Calculated properties

Formula, Symmetry, Theory, Result
ordered Sb2Se0.5S0.5Te2, Pm, PET-OMat-S+D3(BJ) (machine-learned potential), shear modulus (Hill average) 19.44 GPa; Young's modulus (Hill average) 49.35 GPa; highest zone-centre vibration of the computed cell 213.8 cm⁻¹; energy of mixing from Sb2SeTe2 and Sb2STe2 in the P2/m structure -0.464 meV/atom; Poisson's ratio (Hill average) 0.269
Te2As2Se, R-3m, rVV10, shear modulus (Hill average) 23.16 GPa; Young's modulus (Hill average) 57.94 GPa; elastic constant C11 93.20 GPa; elastic constant C12 21.88 GPa; elastic constant C13 24.45 GPa